Simulation summary

1. LiCoNi₂N in P4/mmm: r2SCAN D_calc 6.36 g/cc, signed distance to the hull of all other phases (positive above) 73 meV/atom, atomization energy per atom 4.19 eV/atom, D(EF) 0.55 per eV per atom
2. Li₃Mn₂Cu₂P₃ in I4mm: r2SCAN D_calc 4.14 g/cc, signed distance to the hull of all other phases (positive above) 76 meV/atom, atomization energy per atom 3.45 eV/atom
3. K₂URuO₆ in Fm3̄m: r2SCAN D_calc 6.29 g/cc, atomization energy per atom 5.38 eV/atom, D(EF) 0.239 per eV per atom
4. LiMnS₂ in I4₁/amd: r2SCAN+rVV10 D_calc 3.29 g/cc, signed distance to the hull of all other phases (positive above) 7 meV/atom, atomization energy per atom 3.98 eV/atom, D(EF) 0.15 per eV per atom
5. CeMnAsO in P4/nmm: r2SCAN D_calc 6.40 g/cc, signed distance to the hull of all other phases (positive above) -145 meV/atom, atomization energy per atom 5.37 eV/atom
6. Y₃Pt₇Al₂ in R3̄m: PBE D_calc 12.67 g/cc, signed distance to the hull of all other phases (positive above) 76 meV/atom, atomization energy per atom 5.94 eV/atom, D(EF) 0.55 per eV per atom
7. RbAg2VS4 in Ama2: r2SCAN+rVV10 D_calc 3.93 g/cc, signed distance to the hull of all other phases (positive above) 10 meV/atom, atomization energy per atom 3.84 eV/atom
8. CaPbMgCl6 in P-6: r2SCAN+rVV10 D_calc 4.12 g/cc, atomization energy per atom 3.71 eV/atom